When La4As2Br3 (P-3m1) is calculated with vdW-DF-cx, the volume is 30.4 A^3/atom. We ran DFT-r2SCAN on Y3BiS6 (yttrium bismuth sulfide) (P2_1/m, monoclinic) and found that its volume is 24.0 A^3/atom. We ran DFT-r2SCAN on CaDy3Mn4Si4 (P4mm) and found that its volume is 19.4 A^3/atom. We ran DFT-r2SCAN on AgCuS3 (silver copper sulfide) (C2/c, monoclinic) and found that its volume is 19.6 A^3/atom.